[transition-state theory on r2SCAN+rVV10] (101) face of α-cristobalite (SiO₂) bearing 4.9 silicon–hydrogen bonds per square nanometer, MoOCl4 adsorbed, 1.63 nm² cell, gas at 10 Pa (remark: not checked against measurements): log10 of the equilibrium fractional coverage by the intact molecule, ignoring reactions (250 °C) = -8.8